First-principles data

compound, space group, case, functional, remark, result
hcp argon, "P63/mmc, hexagonal", -, PET-OMat-S+D3(BJ) (machine-learned potential), -, atomic volume 39.1 Å3/atom
MgCdZnMoO6, "R3, rhombohedral", -, SevenNet-l3i5 (machine-learned potential), without LO-TO splitting, highest phonon wavenumber at q = 0 (without LO–TO splitting) 738 cm-1
Al2BP2As, "I-4m2, tetragonal", -, M08-SO, -, calculated E_g^dir 3.877 eV
ordered Si0.5Sn0.5, "Pmma, orthorhombic", "+3.6% biaxial strain parallel to (001), zero out-of-plane strain", SCAN0, -, calculated E_g^dir 0.255 eV
NbRhSi, "F-43m, cubic", -, r2SCAN, -, volumetric mass density 7.328 g/cm3; average nearest-neighbor distance 2.545 angstrom; lattice parameter a 5.876 angstrom; average distance from the Si site to its 4 nearest neighbors 2.545 angstrom
In2GaN3, "Pm, monoclinic", -, HISS, -, atomic volume 13.7 Å3/atom
GeSbSe3, "R-3, rhombohedral", +1% axial strain in the [1-100] direction, PET-OMat-S+D3(BJ) (machine-learned potential), -, atomic volume 26.1 Å3/atom
CaAg5, "F-43m, cubic", -, PET-OMAD-S (machine-learned potential), -, ν (Hill average) 0.339; polycrystalline longitudinal sound velocity 3.756 km s⁻¹; polycrystalline transverse sound velocity 1.853 km s⁻¹; θ_D from elastic constants 231.4 K